DFT results

hybrid DFT (HSE06) gives a thin film exposing the (10$\bar{1}$0) face of CuNi$_2$Co$_2$ (about 8 Å thick (on the ordered crystal's own axes), with Pd for the outermost Ni) a density of states N(E) averaged over approximately E$_F$ ± 0.2 eV of 0.242 states/eV per atom, a spin polarisation near the Fermi level of -15.19 % and a largest atomic spin magnetic moment of 2.248 Bohr magnetons.
hybrid DFT (HSE06) gives the ZrSrPI (11$\bar{2}$0) surface (R3m) (8.1 Å film) (remark: doubtful: this k-mesh is coarse for a metal) a conduction band minimum below the vacuum level of 2.07 eV.
r2SCAN+rVV10 predicts that Cu$_4$Ni$_4$Rh (I4/mmm) has a density of states N(E) averaged over approximately E$_F$ ± 0.2 eV of 1.056 states/eV per atom, a spin polarisation near the Fermi level of -57.35 % and a largest atomic spin magnetic moment of 0.612 Bohr magnetons.
MACE-MPA-0 (machine-learned potential) gives PtNi$_3$Co$_8$W$_4$ (I4/mmm) a polycrystalline shear wave velocity of 3.193 km s⁻¹ and a Θ$_D$ (elastic) of 461.8 K.
MACE-MPA-0 (machine-learned potential) gives Ti$_2$PdNi (Pm) (remark: doubtful: the cell and its end members may not have kept one structure) an E$_{mix}$ (ref. NiTi and PdTi, both P21/m) of 48.61 meV per atom.
HISS predicts that Cd$_2$KCsSb$_2$ (P$\bar{3}$m1) has a calculated band gap E$_g$ of 0.99 eV.
WC predicts that Ti2Pd2InBi (I-42d) (remark: doubtful: it includes the strain energy of another functional's geometry) has a formation energy of -0.37 eV/atom.
PBEsol+SOC predicts that the Ni$_2$CeP$_2$ (100) surface (I4/mmm) (3.9 Å film) has a vacuum work function of 3.67 eV.
r2SCAN+rVV10 predicts that Nb replacing Mo in MoLa$_2$O$_5$ (I4/m) (1 in 4) (remark: doubtful) has a ΔE$_{sub}$ of -1.57 eV.
BEEF-vdW predicts that Ge5C3 (I-42m) has a polycrystalline shear wave velocity of 4.247 km s⁻¹ and a Θ$_D$ (elastic) of 566.4 K.
DFT (LDA) gives neutral N in an interstitial position in Ni$_3$PtCa$_2$ (R$\bar{3}$m) (24-atom cell, from the pure elements) (remark: doubtful: it includes the strain energy of another functional's geometry) an E$_f$ of -1.47 eV.
DFT (r2SCAN) predicts that the SnCuAg$_2$ (100) surface (Pmmn) (4.6 Å film) has a vacuum work function of 4.46 eV.